Calculated properties

Calculations on TiWN2 in P-6m2 (P-6m2 order with 8% unlike pairs) with LDA (remark: doubtful: it includes the strain energy of another functional's geometry) yield an E_f of -1.24 eV/atom. Calculations on ordered Hf0.5Ti0.5Se2 in P-4m2, no. 115 with rSCAN (remark: doubtful: it includes the strain energy of another functional's geometry) yield an E_f of -1.03 eV/atom. With r²SCAN, we obtain for Ag2Au7Sn3 in P3m1, no. 156 (remark: doubtful: it includes the strain energy of another functional's geometry) an E_f of 0.01 eV/atom. With r²SCAN, we obtain for Ga3P2As in Cc, no. 9 (remark: doubtful: it includes the strain energy of another functional's geometry) an E_f of -0.49 eV/atom.